[HSE06] HgAg2Br2I2 (P1, #1): θD from the mean sound velocity = 94.58 K
[PBEsol] MgSiB4 (P6/mmm, #191): average volume per atom = 8.9 Å³/atom
[PET-MAD-S 1.6 (machine-learned potential)] Mg3Pd4Al2 (P-3m1): formation energy = -0.73 eV atom⁻¹
[SevenNet-0 (machine-learned potential)] Rh6LaGe4 (P-6m2, #187): formation energy = -0.77 eV atom⁻¹
[r²SCAN] NbTi2Sb (Ama2, #40), -1.5% biaxial strain in the (001) plane: average volume per atom = 17.7 Å³/atom
[r²SCAN] CrTa2HfC3 (R3m, #160), on the lattice of HfTa2NbC3: average distance from each atom to its closest neighbor = 2.183 Å, mean bond length between the Cr site and its 3 nearest neighbours = 2.031 Å
[PBEsol] PbRaLi2Se4 (I-42m, #121): c13 = 22.17 GPa, c33 = 40.08 GPa, c44 = 14.59 GPa, Poisson's ratio (Voigt–Reuss–Hill average) = 0.298, vL (polycrystal) = 3.052 km/s, transverse acoustic velocity vT in polycrystalline form = 1.637 km/s
[PBEsol] GaIr4La2Ge3 (P-4m2, #115) (remark: without LO-TO splitting): maximum zone-center phonon frequency (no LO-TO splitting) = 272 cm-1
[HISS] Y2Ni4AlGe3 (P-4m2), -3% uniaxial strain along [100]: calculated band gap = 0.00 eV
[r²SCAN] CuLaBaS2Se (Cmcm, #63), +3% biaxial strain in the (100) plane: a = 4.135 Å, unit-cell edge length b = 14.19 Å, cell parameter along the c axis = 11.45 Å, ρ = 4.776 g/cm³, average distance from each atom to its closest neighbor = 2.616 Å, shortest La–X distance (X in the first shell) = 2.895 Å
[HSE06+D3(BJ)] C8H9NSe (P-1, #2) (remark: doubtful: the cell isn't fully relaxed): calculated band gap = 3.01 eV
[PBEsol] YCo2Sb2 (I4/mmm): lowest zone-centre optic mode frequency (negative when imaginary) = 68.83 cm-1